Computed values

monoclinic YAu₈Al₂ (110) (C2/m), 4.0-Å-thick slab / PBEsol / vacuum work function 4.67 eV
tetragonal SrCa₂Pd₂ (100) (P4/mbm), 11.8-Å-thick slab / r2SCAN+SOC / vacuum work function 2.94 eV
LaIrSn3 (I4mm), (100) surface, 9.5 Å film / optB88-vdW / vacuum work function 4.17 eV
LaNbPO (P4/nmm), (100) surface, 10.0 Å film / HISS / vacuum work function 3.45 eV